Calculated properties

- TiC (Fm-3m), interstitial F (F$_{\mathrm{i}}$), most stable configuration, F on the site of a displaced C atom, 6 Ti and 1 C neighboring F, host C left off lattice positions, F from HF with H$_{2}$ evolution: DFT-r2SCAN (remark: not checked against measurements) solution energy E$_{sol}$ excluding zero-point energy 1.92 eV, ZPE-corrected solution energy 1.86 eV
- the reaction SiICH3* → CH3* + SiI* on Si-terminated HfSi(210) (axes b < c < a): harmonic transition-state theory on optB88-vdW//rev-vdW-DF2 (remark: the same calculation in rev-vdW-DF2 missed its lab check on barriers) decadic logarithm of the forward rate coefficient in s⁻¹ at 200 °C -1.2, decadic logarithm of the forward rate coefficient in s⁻¹ at 300 °C 1.3, decadic logarithm of the forward rate coefficient in s⁻¹ at 400 °C 3.0, log10 k$_{b}$ (s⁻¹ per site, unit coverages) at 300 °C 8.1
- W(CH$_{3}$)$_{6}$* → W(CH$_{3}$)$_{5}$* + CH$_{3}$* on silicon-terminated tetragonal WSi$_{2}$(112) with 3.2 preadsorbed N(CH$_{3}$)$_{2}$/nm², 1.24 nm² of surface per periodic cell: RPBE//rev-vdW-DF2 (remark: the reactant is unbound in this method, so this means little) activation energy from the adsorbed reactant 0.67 eV
- surface obtained by adding 2.2 Br atoms per nm² to bare Al(110), recoil ejection of AlBr from the surface, one run with AlBr recoiling as a unit at an initial 2.786 eV along the outward normal, bound to the surface by 7 Al–Al bonds, its Al starting 2.31 Å below the uppermost atom, 0.90 nm² supercell at 0 K: r²SCAN molecular dynamics outward normal displacement Δz of AlBr at 23.44 fs 0.51 Å, outward normal displacement Δz of AlBr at 50.71 fs 1.04 Å, outward normal displacement Δz of AlBr at 81.88 fs 1.54 Å, outward normal displacement Δz of AlBr at 120.84 fs 2.04 Å, outward normal displacement Δz of AlBr at 167.59 fs 2.51 Å, outward normal displacement Δz of AlBr at 233.82 fs 3.02 Å
- grain boundary diffusion of Ru in bcc Mo along the Σ3(111)[1-10] symmetric tilt boundary: DFT-r2SCAN (remark: this method missed its lab check) Ru interstitial(cy) migration barrier along [1-10] 1.43 eV, Ru interstitial(cy) migration barrier along [11-2] 1.43 eV
- wurtzite GaN, Si dopant on a Ga site neighboring a Zn dopant on a Ga site (SiGa–ZnGa), charge 0, atom: Si with 4 N at 1.74 to 1.79 Å, part of the defect: r²SCAN ΔSCF (remark: such values missed their lab check; the frozen core may make Si's shifts 10 to 20% too large) Si 2p core-level binding energy shift relative to substitutional Si on the Ga site in charge state +1 -0.51 eV, Si 2p BE shift due to initial-state effects, relative to the Si-on-Ga defect at q = +1 -0.52 eV, core-hole screening contribution to the Si 2p binding-energy shift with respect to substitutional Si_Ga with charge +1 0.01 eV
- gaseous Hdmamp, name: 1-dimethylamino-2-methyl-2-propanol: G0W0@ωB97X-D3(BJ)//ωB97X-D3(BJ) vertical ionization energy from occupied level 1 (counted from the HOMO, degenerate levels as one) 8.8 eV, vertical ionization energy from occupied level 2 (counted from the HOMO, degenerate levels as one) 10.2 eV, vertical ionization energy from occupied level 3 (counted from the HOMO, degenerate levels as one) 11.4 eV, vertical ionization energy from occupied level 4 (counted from the HOMO, degenerate levels as one) 12.3 eV, vertical ionization energy from occupied level 5 (counted from the HOMO, degenerate levels as one) 12.8 eV, vertical ionization energy from occupied level 6 (counted from the HOMO, degenerate levels as one) 13.4 eV
- α-Al2O3 (R-3c), Zn on Al's site next to Zn on Al's site, in its lowest form at each charge: DFT-HSE06 (remark: the supercell may bias an open shell's anisotropy; not checked against measurements) min eig(P$_{ij}$), elastic dipole tensor, q = -1, E$_{F}$ − E$_{VBM}$ = 0 (positive for expansion) 8.6 eV, second-largest principal value of the elastic dipole tensor P$_{ij}$ at q = -1 with the Fermi level at the valence band edge (positive sign for expansion) 18.5 eV, maximum eigenvalue of the elastic dipole tensor P$_{ij}$ for q = -1 and E$_{F}$ = E$_{VBM}$ (positive = expansive) 22.2 eV
- 3-atom Sn cluster on TiN(111) capped by 1 ML F occupying the N sites of the following layer, most stable cluster geometry obtained, surface reaction not included: r²SCAN+rVV10 (remark: this method missed its lab check; an idealized termination) E$_{b}$/n relative to isolated gas-phase atoms (positive = bound) 2.02 eV
- Mg substituting for Hf near the a-HfO$_{2}$/a-SiO$_{2}$ interface, a-SiO$_{2}$, 0.2 Å from interface 2, 7-fold O-coordinated site, E$_{F}$ = VBM of a-HfO$_{2}$, μ referenced to hcp Mg and hcp Hf: HISS (remark: one site in one model; not converged with the cell's size; a hybrid's energy for a metal is a doubtful reference; not checked against measurements) defect formation energy E$_{f}$ for q = -2 10.11 eV
- hydrogenated a-SiC containing 42 atom % H (Si$_{40}$C$_{44}$H$_{60}$ supercell), reaction Si-CH3 + HBr → Si-Br + CH4 of one molecule with one Si-CH3 bond, single typical site, bond length 1.86 Å, first shell of target Si: 4 C, of leaving C: 3 H and 1 Si, angles to the bond at C: 107°, 113°, 114°: PBE0-D3(BJ) on r²SCAN+rVV10 geometries (remark: not checked against measurements; the glass is a bond-switching model) pre-reactive complex energy relative to the separated reactants (free molecule and empty glass) -0.04 eV
- amorphous In-Zn oxide (In:Zn = 1:2), Zn atom (neighbours O at 1.95, 1.99 and 2.07 Å; H at 1.62 Å; nearest metal Zn at 2.95 Å; 1.62 Å from the defect) at an O vacancy holding two H (charge 0; as two H on metals; the missing O was bonded to 2 In and 2 Zn; nearest metals Zn at 1.9 Å, In at 2.4 Å, Zn at 2.6 Å, In at 2.8 Å and Zn at 3.0 Å): DFT-r2SCAN (remark: such values missed their lab check; a learned potential made the glass) ⁶⁷Zn NQCC (C_Q) 18.4 MHz, η (EFG) 0.68
- Ru substituting for Cu at the Σ5 (310)[001] symmetric tilt grain boundary in θ-CuAl2, solute coverage of 2.2 nm⁻²: r²SCAN + Landauer transport (remark: this method missed its lab check on pure metals' clean boundaries; may include another fault beside the boundary; the solute hardly binds there; the solute's site lies off the boundary plane; may not be converged) increase in resistance-area product over the clean boundary 0.221 fΩ m², area-normalized resistance 0.724 fΩ m², mean electron reflectivity 40.0 %, specific Landauer conductance (per unit area) 0.5534 ×10¹⁵ S/m²
- the reaction TiCpCl3* + SiH3* → TiCpCl2* + SiH3Cl* on Si-terminated C49-TiSi2(021) (axes a < c < b): rev-vdW-DF2 (remark: this method missed its lab check; an adsorbed state has a lower form, perhaps behind a barrier; a lower minimum lies just before the saddle; only an estimate, as no saddle converged) ΔE‡ from the separately adsorbed reactants 1.26 eV
- the product complex of the gas-phase ligand exchange IrH2F4 + AlH3 → IrH3F3 + AlH2F, doublet: ωB97X-D3(BJ) distance between the Al and F atoms that become bonded in the reaction 1.66 Å, Al-F Mayer bond order (bond formed by the reaction) 1.09
- In-Ga-Zn oxide (amorphous, 4:1:1 metal atomic ratio), In atom (bonded to 5 O; to 6 O without the defect; 2.67 Å from the defect) at an O vacancy with one H 3.6 Å away (charge -1; as H on metal; the missing O was bonded to 2 In, 1 Ga and 1 Zn; the metals nearest to the vacant site are Zn at 1.8 Å, In at 1.8 Å, Zn at 2.5 Å, In at 2.7 Å and In at 3.5 Å): DFT-r2SCAN (remark: not checked against measurements; a learned potential made the glass; it may ionize in a larger cell; metals trap two of the electrons, and in HSE06 such forms are almost never as stable as charge +1; without the cell's charged background, about 0.2 eV higher per unit of positive charge; with the core hole its sign may differ) initial-state In 1s core-level binding energy shift relative to the In average in the defect-free film -0.01 eV, In 1s BE shift (initial state only, same atom, defective minus pristine) -0.15 eV
- boron-doped TiO$_{2}$ in the rutile phase (3 B replacing Ti, 1 B interstitial, 16-f.u. cell), stress-free P1 structure, lowest-energy arrangement identified: r²SCAN+rVV10 (remark: not checked against measurements; the rutile cell can't hold a distortion that may lower it) fractional contribution of oxygen to the valence band edge 0.97, Ti contribution to the conduction band minimum 0.91, O contribution to the conduction band minimum 0.08
- In-Ga-Zn oxide (amorphous, 2:1:2 metal atomic ratio), O atom (bonded to 2 In, 1 Ga and 1 Zn; 3.18 Å from the defect) at an O vacancy (charge 0; the missing O was bonded to 2 In and 1 Zn; nearest metals In at 1.7 Å, In at 1.9 Å, Zn at 2.0 Å, Zn at 2.9 Å and Ga at 3.6 Å): LAK on r²SCAN geometries (remark: such values missed their lab check; a learned potential made the glass) ¹⁷O QCC (C_Q) 3.10 MHz
- adsorbate-free (100) surface of Si$_{0.5}$Ge$_{0.5}$ with p(2×2)-ordered tilted dimers, surface Si atom (bonded to Si and Ge, and to F and N of the adsorbate; 0.4 Å below the adsorbate-free surface's top heavy atom) beside reacted NF3 (split into FN (on Ge and Si), F (on Si) and F (on Ge)), surface concentration Γ = 0.82 nm⁻²: r²SCAN+rVV10 (remark: one random arrangement of the alloy; other products may be lower) Si-Si bond distance 2.35 Å, bond distance R(Si–Ge) 2.39 Å, r(Si_surf–F_ads) 1.60 Å, r(Si_surf–N_ads) 1.76 Å
- C (Fd-3m), Mg on C's site next to interstitial H, net spin 2 μB at charge +1 and 1 μB at charge 0: HISS (remark: other motions may carry the capture; the carrier moves to other atoms on the way, and a lower barrier may exist; such barriers missed their lab check, and real ones can be far lower) Marcus barrier for hole capture in charge state 0 1.58 eV
- bare hexagonal La$_{2}$O$_{3}$(0001), band of the antisymmetric C-H stretch of CH3 bonded to N (the lower in wavenumber of 2 such; one mode per cell) at the reacting site after the step SiMe3(NMe2) → SiMe3* + NMe2*, cell covering 1.2 square nanometres: r²SCAN+rVV10 (remark: not checked against measurements; the product may have lower forms) infrared intensity I$_{⊥}$ (per cell, field perpendicular to the surface plane) 25 km/mol
- one C atom on free-standing monolayer 1H-MoS2 with one S vacancy in the upper face, where it lands from below: r²SCAN+rVV10 (remark: bonds of the sheet break open) guest height above the sheet's central plane -1.44 Å, Bader effective charge of C -0.53 e, C magnetic moment integrated in the PAW sphere 0.00 Bohr magnetons, shortest distance between the guest C and the S atoms of the sheet 1.78 Å, shortest distance between the guest C and the Mo atoms of the sheet 2.00 Å, largest sheet-atom displacement 0.68 Å
- bixbyite In$_{2}$O$_{3}$ (Ia-3), Ti dopant on an In site neighboring a native O interstitial (Ti$_{\mathrm{In}}$–O$_{\mathrm{i}}$), charge +2, spin 1/2, on the In site with 6 O at a mean 2.19 Å, about C1 symmetry, nucleus: In with 6 O at 2.09 to 2.27 Å, 2.27 Å from the atom with the most spin: DFT-HSE06 (remark: the isotropic part lacks core polarization) isotropic hyperfine coupling constant a$_{iso}$ for ¹¹⁵In -19.6 MHz, ¹¹⁵In dipolar hyperfine coupling T (A∥ = A$_{iso}$ + 2T) 0.68 MHz
- ordered Hf$_{0.5}$Zr$_{0.5}$O$_{2}$ (Pc), Ti dopant on a Hf site neighboring interstitial H (Ti$_{\mathrm{Hf}}$–H$_{\mathrm{i}}$), polar o-phase, Hf/Zr on alternating (001) planes, q = 0, defect point group C1: DFT-r2SCAN d(H–O) at the defect 0.971 Å, H···A distance (A = nearest acceptor faced by the defect H, here O) 2.094 Å, total spin magnetic moment 1 Bohr magnetons